First-principles data

| compound | space group | functional | result |
|---|---|---|---|
| PtAuTe4 | C2/m | r²SCAN+rVV10 | ΔHf -0.2 eV atom⁻¹ |
| TiAlSi | Cmcm | r2SCAN meta-GGA | atomic volume 15 Å³ per atom |
| CuSbTeSe | Cmc21, No. 36 | r²SCAN with independent particles and HSE06's gap, at long wavelengths | long-wavelength birefringence in the independent-particle approximation 0.207; independent-particle refractive index in the long-wavelength limit 3.55 |
| RbCo5S8 | C2/m, No. 12 | HSE06 hybrid DFT | calculated E_gap 1.3 eV |